Calculated properties

Within PET-OMat-S (machine-learned potential), HgBe₇S₆Se₂ (#156) is found to have a shear modulus (Hill average) of 50.08 GPa, a Young's modulus (Hill average) of 124.0 GPa, an elastic constant C11 of 143.4 GPa, an elastic constant C12 of 44.48 GPa, an elastic constant C13 of 38.00 GPa and an elastic constant C33 of 185.1 GPa. Within HSE06, TiSi (Cmmm) is found to have a density of states within about 0.2 eV of the Fermi level of 0.404 states/eV per atom and a mean Fermi velocity of 5.381 10⁵ m/s.